{"compound": "Co2NiAg", "space_group": "Pmm2", "method": "MACE-MPA-0 (machine-learned potential)", "formation enthalpy [eV atom⁻¹]": 0.31}
{"compound": "zirconium oxysulfide (ZrOS)", "space_group": "P3m1", "method": "GW (G0W0 from PBE)", "calculated band-gap energy [eV]": 3.01}
{"compound": "InScN2", "space_group": "P3m1", "method": "PET-OMat-S (machine-learned potential)", "formation enthalpy [eV atom⁻¹]": -0.83}
{"compound": "hexagonal PrH3O3", "method": "r2SCAN meta-GGA", "largest single-site spin moment (m_max) [μB]": 1.840}